First-principles data

- CdZn3Se2Te2 (Pmm2), neutral Zn vacancy (next to 4 Te), 32-atom cell, from the pure elements: r2SCAN meta-GGA energy of formation 2.58 eV